Calculated properties

r2SCAN predicts that Tl4Al4P4SbAs3 (P3m1) has a density ρ of 5.636 g/cm^3, a mean nearest-neighbour distance of 2.515 Å, an a-axis length of 8.280 Å, a c lattice constant of 6.927 Å, a mean bond length at the As site for 4-fold coordination of 2.588 Å and a mean bond length at the Sb site for 4-fold coordination of 2.716 Å.
rev-vdW-DF2 predicts that ordered GeSe0.5S0.5 (Pmc2_1, no. 26) has a density ρ of 4.795 g/cm^3, a mean nearest-neighbour distance of 2.487 Å, an a-axis length of 3.786 Å, a b-axis lattice constant of 4.352 Å, a c lattice constant of 10.77 Å and a mean bond length at the Se site for 3-fold coordination of 2.596 Å.
PBE gives AlInGa2O6 (P-3m1, no. 164) a density ρ of 5.664 g/cm^3, a mean nearest-neighbour distance of 1.984 Å, a mean bond length at the In site for 6-fold coordination of 2.189 Å and a mean bond length at the Al site for 6-fold coordination of 2.073 Å.
PBE gives HfZrTiSiO8 (I-4m2, no. 119) a density ρ of 5.573 g/cm^3, a mean nearest-neighbour distance of 1.795 Å, an a-axis length of 6.739 Å, a c lattice constant of 6.214 Å, a mean bond length at the Hf site for 4-fold coordination of 2.179 Å and a mean bond length at the Zr site for 4-fold coordination of 2.100 Å.
LDA predicts that Ge7C (P-43m) has a density ρ of 5.607 g/cm^3, a mean nearest-neighbour distance of 2.208 Å, an a-axis length of 5.362 Å, a mean bond length at the C site for 4-fold coordination of 2.087 Å and a mean bond length at the Ge site for 4-fold coordination of 2.364 Å.
PBE+D3(BJ) predicts that ordered W0.75Mo0.25O2 (Imm2, no. 44) has a density ρ of 9.305 g/cm^3, a mean nearest-neighbour distance of 2.037 Å, an a-axis length of 2.821 Å, a b-axis lattice constant of 20.07 Å, a c lattice constant of 4.887 Å and a mean bond length at the O site for 3-fold coordination of 2.042 Å.
PBE gives LiAgTaNbO6 (C2, no. 5) a density ρ of 5.976 g/cm^3, a mean nearest-neighbour distance of 2.012 Å, an a-axis length of 5.159 Å, a b-axis lattice constant of 9.798 Å, a c lattice constant of 5.373 Å and a conventional-cell β of 97.33 degrees.
PBE gives CaHgAs (P-62m, no. 189) a density ρ of 6.988 g/cm^3, a mean nearest-neighbour distance of 2.997 Å, an a-axis length of 7.785 Å, a c lattice constant of 4.286 Å and a mean bond length at the As site for 9-fold coordination of 3.073 Å.